Simulation summary

| Compound | Space group | Theory | Remark | Result |
|---|---|---|---|---|
| K2RuO2Cl4 | I4/mmm | DFT-PBEsol | doubtful | reciprocal of the direction-averaged inverse hole effective mass 2.568 mₑ |
| Ga4AlAs2P3 | Imm2 | DFT (LDA) | - | reciprocal of the direction-averaged inverse hole effective mass 0.183 mₑ |
| yttrium aluminum nitride YAlN2 | P3m1 | DFT (LDA) | - | reciprocal of the direction-averaged inverse hole effective mass 1.721 mₑ |
| Cd6S4TeSe | Cm | PBEsol+D3(BJ) | - | reciprocal of the direction-averaged inverse hole effective mass 0.259 mₑ |
| MgAg2GeSSe3 | Cm | DFT-PBEsol | doubtful: the gap is so narrow that the bands may be inverted | reciprocal of the direction-averaged inverse hole effective mass 0.139 mₑ |
| BaSiTe3 | P-1 | DFT (LDA) | doubtful | reciprocal of the direction-averaged inverse hole effective mass 0.469 mₑ |
| Rb4Pd2AsP3 | Pm | DFT-PBEsol | doubtful | reciprocal of the direction-averaged inverse hole effective mass 0.547 mₑ |
| barium silver iodide BaAgI3 | C2/m | DFT-PBEsol | - | reciprocal of the direction-averaged inverse hole effective mass 0.574 mₑ; G_H 7.72 GPa; Hill-averaged Young's modulus 20.54 GPa; ν_H 0.330; speed of sound (longitudinal, polycrystalline) 2.391 km s⁻¹; polycrystalline shear wave velocity 1.204 km s⁻¹ |
| scandium indium nitride ScInN2 | Pmmm | DFT-r2SCAN | doubtful: two programs disagree under PBEsol | reciprocal of the direction-averaged inverse hole effective mass 0.473 mₑ |
| strontium lead oxide Sr2PbO4 | P2_1/m | MS-B86bl | doubtful | reciprocal of the direction-averaged inverse hole effective mass 3.367 mₑ |
| In4BP5 | I-4m2 | EV93 | - | reciprocal of the direction-averaged inverse hole effective mass 0.207 mₑ |
| RbOsF6 | R-3m | DFT-r2SCAN | doubtful | reciprocal of the direction-averaged inverse hole effective mass 6.671 mₑ |
| potassium zinc aluminum sulfide KZn2AlS4 | I-42m | r2SCAN+D3(BJ)+SOC | doubtful | reciprocal of the direction-averaged inverse hole effective mass 2.296 mₑ |
| rubidium tin phosphide RbSnP | P3m1 | PBEsol+SOC | - | reciprocal of the direction-averaged inverse hole effective mass 0.354 mₑ |
| Al5NAsP2Sb | Cm | mTASK | doubtful: the gap is so narrow that the bands may be inverted | reciprocal of the direction-averaged inverse hole effective mass 0.289 mₑ |
| KNaPH | P3m1 | DFT-PBEsol | - | reciprocal of the direction-averaged inverse hole effective mass 1.021 mₑ; G_H 9.72 GPa; Hill-averaged Young's modulus 24.92 GPa; elastic stiffness c11 47.50 GPa; elastic stiffness c12 19.41 GPa |